Calculated properties

| Crystal | Space group | Method | Result |
|---|---|---|---|
| ZrTiFe₂Co₄ | P4/mmm | DFT-r2SCAN | mass density 7.67 g/cm3; atomization energy per atom 5.06 eV/atom; DOS at the Fermi level 0.453 per eV per atom |
| Fe₃O₃N | Ima2 | DFT-r2SCAN | calculated band gap 0.00 eV |
| H₅O₂Cl | P2/m | optB86b-vdW | net magnetic moment μ 0.00 μB/atom |
| BaGa2Te4 | I422 | DFT-r2SCAN | mass density 5.21 g/cm3; energy above the convex hull of competing phases 7 meV/atom |
| CaSc2SnO6 | P-1 | DFT-PBE | net magnetic moment μ 0.00 μB/atom |
| Li₄Mg₃Hg₂ | C2/m | DFT-r2SCAN | mass density 4.98 g/cm3; energy above the convex hull of competing phases 28 meV/atom; atomization energy per atom 1.61 eV/atom; DOS at the Fermi level 0.30 per eV per atom |
| silver indium selenide (AgInSe₂) | Ibam | r²SCAN+rVV10 | net magnetic moment μ 0.00 μB/atom |
| UPt2GaSi | P4/nmm | DFT-r2SCAN | mass density 13.40 g/cm3; energy above the convex hull of competing phases -10 meV/atom; atomization energy per atom 5.77 eV/atom; DOS at the Fermi level 0.85 per eV per atom |
| BaSn₆ | Cmcm | DFT-r2SCAN | volume per atom 34.2 Å³/atom |
| CaFe₂S₄ | I422 | DFT-r2SCAN | volume per atom 21.3 Å³/atom |
| RaTiS₃ | Cmc2₁ | r²SCAN+rVV10 | net magnetic moment μ 0.00 μB/atom |
| LiMgTi₄Pd₄ | P4/mmm | DFT-r2SCAN | enthalpy of formation -0.55 eV/atom |